amorphous indium gallium zinc oxide with an atomic ratio of In:Ga:Zn = 2:1:2, Zn atom (bonded to 4 O at 1.91 to 2.00 Å), pristine structure from quench run 7; LAK on r2SCAN geometries (remark: such values missed their lab check; a learned potential made the glass); QCC C_Q for Zn-67: 10.5 MHz
amorphous ternary oxide containing indium and gallium in a mole ratio of 2 to 1, In atom (neighbours O at 2.01, 2.09, 2.10, 2.17 and 2.63 Å; nearest metal Ga at 3.07 Å), pristine structure from quench run 8; LAK ΔSCF on r2SCAN geometries (remark: not checked against measurements; a learned potential made the glass); core-electron binding energy shift ΔCEBE of In 3d from the In mean in the defect-free film: 0.59 eV
diamond-cubic germanium in Fd-3m, V(Ge)–P(Ge), minimum-energy configuration at every charge state; HSE06 hybrid DFT; ΔE^f (q = 0, hydrostatic, ΔV/V_0 = -1.5%): -152 meV; ΔE^f (q = 0, hydrostatic, ΔV/V_0 = +1.5%): 128 meV; E_f(ε) − E_f(0) for charge state q = 0, biaxial strain ε = -2% in the (001) plane, most favorable orientation: -487 meV; E_f(ε) − E_f(0) for charge state q = 0, biaxial strain ε = +2% in the (001) plane, most favorable orientation: 100 meV; strain-induced shift in formation energy for the lowest-energy defect orientation, uniaxial stress along [110], -1% strain, q = 0: -200 meV; strain-induced shift in formation energy for the lowest-energy defect orientation, uniaxial stress along [110], +1% strain, q = 0: -8 meV
transfer of a N(CH3)2 ligand from adsorbed Al(N(CH3)2)2(Cp) to the Al-terminated NiAl(100) surface, leaving Al(N(CH3)2)(Cp)*; RPBE//rev-vdW-DF2; transition-state energy referenced to the vapor-phase reactant: -1.21 eV
amorphous indium gallium zinc oxide with an atomic ratio of In:Ga:Zn = 4:1:1, O atom (bonded to 2 In and 1 Ga; 2.79 Å from the defect) at an O vacancy holding one H (charge -1; as H on metal; the missing O was bonded to 1 In and 2 Ga; nearest metals Ga at 1.6 Å, In at 1.7 Å, Ga at 2.1 Å, In at 3.5 Å and In at 3.6 Å); HSE06 on r2SCAN geometries (remark: such values missed their lab check; a learned potential made the glass; it may ionize in a larger cell; metals trap two of the electrons, and in HSE06 such forms are almost never as stable as charge +1); ¹⁷O quadrupole coupling constant (C_Q): 3.56 MHz
MgO in Fm-3m, N on O's site next to interstitial H, charge +1, spin 1/2, about Cs symmetry, nucleus: O with 6 Mg at 2.10 to 2.16 Å and 1 H at 2.15 Å, 2.91 Å from the atom with the most spin, mean of 2 alike; DD-PBE0 on HSE06 geometries; Fermi contact hyperfine coupling a_iso of ¹⁷O: -2.77 MHz; ¹⁷O dipolar hyperfine coupling T (A∥ = a_iso + 2T): -3.40 MHz; oxygen-17 quadrupole coupling constant (QCC): 0.72 MHz; Voronoi spin population of the atom: 0.017 electrons
NbF5/NbSi2(10-12) (Si termination, CH3 precoverage 6.5 nm⁻²), slab cell with a surface area of 1.53 nm²; rev-vdW-DF2 (remark: this method missed its lab check on clean surfaces; the surface itself rearranges; an adsorbed state may be short-lived; may include a further rebuilding of the surface); binding energy to the surface (negative if bound): -0.45 eV
interstitial H near the interface of Al2O3 on Ge(001), 0.3 Å into the Ge from interface 2, the lower (001) face of Ge against Al2O3, bonded to 1 O at charge +1, bonded to 1 O at charge -1; TASK (remark: one site in one model; the H stays a proton, with its electrons on the stack's own atoms; its depth differs with its charge; the same calculation in HSE06 missed its lab check); (+1/-1) charge transition level above the Ge VBM: 0.19 eV
the reaction Ir(hfac)(CO)2* → Ir(CF3C(O)CC(CF3)O)(CO)2* + H* on Ir(111) precovered with 15.5 Zn per nm², 1.61 nm² cell, hfac: hexafluoroacetylacetonate; rev-vdW-DF2 (remark: this method missed its lab check on clean surfaces' barriers); E_a from the adsorbed reactant: 2.26 eV; transition-state energy referenced to the vapor-phase reactant: 1.16 eV
hexagonal Ta5N6 in P63/mcm, In(Ta) defect, most stable of the symmetry-inequivalent sites; r2SCAN meta-GGA; partial charge on indium from Bader analysis: 1.80 e; atomic magnetic moment of indium: 0 Bohr magnetons; relaxation volume: 4.1 Å³; shortest In-N interatomic distance: 2.19 Å
trigonal ditantalum carbide in P-3m1, B(i) defect, ground-state configuration, B adjacent to 6 Ta and 2 C; r2SCAN meta-GGA; partial charge on boron from Bader analysis: -1.72 e; boron atomic volume V from Bader partitioning: 11.2 Å³
Ge dangling bond backed by two Si and one Ge near the interface of SiO2 on relaxed Si0.5Ge0.5(001), 0.5 Å into the Si0.5Ge0.5 from interface 2, total charge +1, reaction: Ge-H + H in a bond of the channel → bare Ge + H2; HSE06 + transition-state theory with a kT/h prefactor (remark: one path at one site in one model; this method missed its lab check); base-10 logarithm of the reverse rate constant (s⁻¹) including zero-point energy at 125 °C: 5.2; base-10 logarithm of the reverse rate constant (s⁻¹) including zero-point energy at 400 °C: 8.6
the reaction HfF* → Hf* + F* on Si-terminated HfSi(210) (axes b < c < a); harmonic transition-state theory on RPBE//rev-vdW-DF2; log₁₀ of the forward rate constant k_f (s⁻¹) at 200 °C: -5.0; log₁₀ of the forward rate constant k_f (s⁻¹) at 300 °C: -2.0; log₁₀ of the forward rate constant k_f (s⁻¹) at 400 °C: 0.1; log₁₀(k_−1/s⁻¹), reverse step, per site with θ = 1 for each reacting adsorbate, T = 300 °C: 7.9
α-cristobalite SiO2(101) surface with a single-silanol density of 4.9 nm⁻², reaction O-Ni(C5H5)* + H2S → O-Ni(SH)* + CpH (co-reactant's ligand exchange; following O-H* + NiCp2 → O-Ni(C5H5)* + CpH; the grafted Ni is bonded to one O of the surface), in-plane supercell area 1.63 nm²; HSE06-D3(BJ)//r2SCAN+rVV10 (remark: r2SCAN+rVV10 missed its lab check on barriers; a spin crossing wasn't calculated; its electronic state is in doubt); E_a (relative to the adsorbed state): 1.38 eV
Si–O bond cleavage in SiF3-OSiH3 (a cluster model of SiO2) by H3PO4 in aqueous solution, 6 additional explicit H₂O, etchant at 1 mol L⁻¹, associative reaction path; ωB97M-V/SMD//B3LYP-D4 (remark: this method missed its lab check); ΔG‡(25 °C, largest rise from reactants or any earlier minimum): 42.6 kJ/mol; log10 of the Eyring rate constant per bond (s⁻¹) at 25 °C and 1 M etchant: 5.3
O-site vacancy at the (010)-plane 180° domain wall in Pca2₁ orthorhombic HfO2, with the tetragonal pattern kept and the polar layers in register, at +1% biaxial strain across the polar axis, charge +2, defect at (0.25, 0.75, 0.25) of the non-polar parent's cell, 3-fold O site, one defect per 53 Å² of wall, wall moving with oxygen staying in its cation tetrahedron; HSE06 on r2SCAN+rVV10 geometries (remark: not checked against measurements); E_b of the pristine domain wall (same wall area): 0.318 eV
gaseous SiF3(OSiH3), name: trifluoro(siloxy)silane; binary-encounter-Bethe (BEB) theory on G0W0 levels//ωB97X-D3(BJ) (remark: this method missed its lab check); maximum total ionisation cross section by electron impact: 10.5 Å²
cleavage of CH3 from Si(CH3)3(OC(CH3)(CHC(CH3)(O))) to form Si(CH3)2(OC(CH3)(CHC(CH3)(O))) on Co(0001) (reactant and both products adsorbed); rev-vdW-DF2 (remark: DFT didn't follow the whole path); transition-state Si–C bond length for the bond being broken: 2.05 Å; abs(ν_imag) at the TS, rigid slab: 168 1/cm; transition-state net Bader charge of the adsorbate: -0.84 e; ZPVE correction to the forward barrier height: -0.06 eV
single Co adatom on Al(111) with Ru in a quarter of its top layer; r2SCAN+rVV10 (remark: a lower site may have been missed; the adatom is metastable, as it's lower once it enters or rearranges the surface; functionals disagree on its spin; the added element's arrangement is assumed); shortest distance to an Al atom at the most stable adsorption site: 2.41 Å; z_ad − z_top(clean) at the lowest-energy site: 1.66 Å; magnitude of the adatom's Hirshfeld magnetic moment (spin only) at the lowest-energy site: 1.99 Bohr magnetons
La2O3(0001) (hexagonal, hydroxylated, 10.0 OH/nm²), surface O atom (bonded to H and 2 La, and to Hf of the adsorbate; 0.2 Å above the adsorbate-free surface's top heavy atom) beside the adsorbed product of the step O-Hf(NEtMe)3* + H2O → O-Hf(NEtMe)2(OH)* + HNEtMe (earlier: Hf(NEtMe)4 binds at O-H and loses NEtMe as HNEtMe), at a coverage of 0.83/nm²; r2SCAN ΔSCF on r2SCAN+rVV10 geometries (remark: its lab check passed, but had no case like this; one of several forms of this termination; the surface is metastable, as it has a lower form; the substrate's O line converged slowly; the product may have lower forms); O 1s XPS shift due to initial-state effects, measured from the substrate's own peak: 1.69 eV
reaction Cu(P(CH3)3)(Cp)* + H* → Cu(P(CH3)3)* + CpH* on Al/Cu-terminated η2-CuAl(001) (axes b < c < a); harmonic transition-state theory on RPBE//rev-vdW-DF2 (remark: the saddle is only one stage's, and another may be higher; DFT didn't follow the whole path); log10 of the forward rate constant in s⁻¹ at 200 °C, per site at unit coverages: 6.7; log10 of the forward rate constant in s⁻¹ at 300 °C, per site at unit coverages: 7.7; log10 of the forward rate constant in s⁻¹ at 400 °C, per site at unit coverages: 8.4; log₁₀(k_−1/s⁻¹), reverse step, per site with θ = 1 for each reacting adsorbate, T = 300 °C: 0.3
single adsorbed Zn atom on θ-TaN(0001) bearing a full NH layer at the next N positions; transition-state theory on RPBE (remark: the same calculation in r2SCAN+rVV10 missed its lab check on barriers; the program warned about an electronic state; an idealized termination; the prefactor is assumed, and may be tenfold off; only a scale, as the barrier is under 3 kT); surface-diffusion hop rate per path, lowest-barrier direction, 25 °C: 6.2e+12 s⁻¹; surface-diffusion hop rate per path, lowest-barrier direction, 100 °C: 7.8e+12 s⁻¹; surface-diffusion hop rate per path, lowest-barrier direction, 250 °C: 1.1e+13 s⁻¹; surface-diffusion hop rate per path, lowest-barrier direction, 400 °C: 1.4e+13 s⁻¹
amorphous SiO2 with an orthorhombic Hf0.5Zr0.5O2(100) overlayer, O vacancy (charge 0; 0.6 Å into the amorphous SiO2 from the interface; nearest its centre are O at 1.4 Å, O at 2.1 Å and Hf at 2.3 Å) in a stack; PBEsol on HSE06 geometries (remark: atoms' shifts narrowly missed their lab check; one small model of the interface; the alloy is an ordered stand-in; includes a wider rearrangement of the stack); initial-state shift in the 1s binding energy of one oxygen atom caused by the defect centered 1.4 Å away: -0.25 eV; initial-state shift in the 1s binding energy of one oxygen atom caused by the defect centered 2.1 Å away: -1.41 eV; initial-state shift in the 4f binding energy of one hafnium atom caused by the defect centered 2.3 Å away: -0.51 eV; initial-state Si 2p core-electron binding energy shift (ΔCEBE) induced by the defect on one atom lying 2.6 Å from its centre, the lower in value of 2 classes at that radius: -0.64 eV; defect-induced Si 2p BE shift without final-state effects (one atom 2.6 Å from the defect center, higher signed value of the 2 site types there): -0.26 eV; initial-state shift in the 1s binding energy of one oxygen atom caused by the defect centered 2.7 Å away: 0.21 eV
α-gallium mononitride, K(Ga) defect, charge +1, spin 3/2, about Cs symmetry, nucleus: N with 3 Ga at 1.94 to 1.96 Å and 1 K at 2.36 Å, with the most spin, mean of 3 alike; HSE06 hybrid DFT (remark: a state with opposed spins is lower; the ground state is unsure); ¹⁴N Fermi contact hyperfine constant: 10.1 MHz; axial part b of the ¹⁴N hyperfine interaction (A∥ = a_iso + 2b): 13.0 MHz; e²Qq/h (¹⁴N): 4.09 MHz; asymmetry of the EFG tensor: 0.03; Voronoi spin population of the atom: 0.826 electrons; integrated s spin density inside the atomic PAW sphere: 0.021 electrons
Ru in P63/mmc, ordered alloy with Sn on 1 of 16 Ru sites, neutral Ru15Sn cell of symmetry P-6m2, in tension along [0001], other stresses relaxed; GGA-PBEsol (remark: not checked against measurements; earlier instabilities weren't tested; the pure host has one before its peak); ideal tensile strength σ_ideal at the first Cauchy stress maximum: 33.9 GPa; nominal tensile strain at the stress maximum: 12.5 %; change in ideal tensile strength relative to the pure host: -28.8 %
reaction Co(iPr-dad)2* → Co(iPr-dad)* + iPr-dad* on Co/Si-terminated CoSi(100) precovered with 15.4 Si per nm², 1.56 nm² cell, iPr-dad: 1,4-diisopropyl-1,4-diazabutadiene; RPBE//rev-vdW-DF2 (remark: the surface itself rearranges; the layer rearranges into a higher form than its reference, and a lower one may exist; an adsorbed state may be short-lived; the barrier may be far too high, as the path may not begin at the reactant's lowest pose; the layer is metastable; only an estimate, as no saddle converged); E_a of the reverse step, with the products adsorbed apart as the reference: 3.69 eV
α-aluminum(III) oxide in R-3c, Mg(Al)–C(O), minimum-energy configuration at every charge state; HSE06 hybrid DFT (remark: the supercell may bias an open shell's anisotropy; not checked against measurements); defect level E(0/-1) − E_v, hydrostatic strain with ΔV/V₀ = -1.5%: 3.398 eV; defect level E(0/-1) − E_v, hydrostatic strain with ΔV/V₀ = +1.5%: 3.368 eV; thermodynamic transition level ε(0/-1) relative to the valence band maximum under +2% biaxial strain in the (001) plane: 3.343 eV; CTL (0/-1) from the valence band edge at -1% strain, [100] uniaxial loading, most favourable orientation: 3.352 eV; CTL (0/-1) from the valence band edge at +1% strain, [100] uniaxial loading, most favourable orientation: 3.391 eV
substrate-free ZrO2 film 6 cation layers thick, cut parallel to the (001) plane of the tetragonal P42/nmc crystal, Miller indices referred to a 3.6 × 3.6 × 5.2 Å cell, 1 HF adsorbed per 26 Å² surface cell on each side; LDA on r2SCAN+rVV10 geometries (remark: not checked against measurements; the film left that phase as it relaxed, and what it became depends on the search; the bare film is only metastable); binding energy per adsorbed HF relative to the pristine film (negative for favorable binding): -2.676 eV
cubic tantalum(IV) carbide in Fm-3m, randomly distributed substitutional Mo on Ta sites, 24% of Ta sites, equivalent to 12.0 per 100 total lattice sites, no thermal vibrations, isotropic average; PBEsol + Kubo-Greenwood; electrical resistivity in the T → 0 limit: 68.0 uOhm cm; residual electrical resistivity normalized by defect concentration: 5.7 μΩ cm per % of sites
clean (2×2)-reconstructed InN(0001) with indium adatoms, reaction NH2N(CH3)2(g) → NH2* + N(CH3)2* (dissociative adsorption; NH2 goes to the In rest atom and N(CH3)2 to the In adatom) at an adatom and the nearest rest atom (bare In and bare In), in-plane supercell area 1.30 nm²; transition-state theory on rev-vdW-DF2//r2SCAN+rVV10 (remark: r2SCAN+rVV10 missed its lab check on barriers; its electronic state is in doubt; the surface has already gained unpaired spins); log10(k/s⁻¹) from the adsorbed state at 400 °C: 8.3; log10(k/s⁻¹) from the adsorbed state at 550 °C: 9.2; log10(k/s⁻¹) from the adsorbed state at 700 °C: 9.9
monoclinic indium gallium zinc oxide in P2/m, Zn(Ga)–Li(Zn), Ga and Zn ordered in rows, charge +1, spin 3/2, about C1 symmetry, nucleus: Zn with 5 O at 1.94 to 2.20 Å, part of the defect, 5.18 Å from the atom with the most spin; HSE06 hybrid DFT (remark: the sign means little, as η is near 1); ⁶⁷Zn quadrupolar coupling constant C_Q: -16.8 MHz; asymmetry of the EFG tensor: 0.95
wurtzite zinc monoxide in P63mc, N(O)–Cu(Zn), charge -1, spin 1/2, about C3v symmetry, nucleus: O with 4 Zn at 1.95 to 2.03 Å, 4.91 Å from the atom with the most spin, mean of 3 alike; r2SCAN on HSE06 geometries; oxygen-17 quadrupole coupling constant (QCC): 0.50 MHz; Voronoi spin population of the atom: 0.009 electrons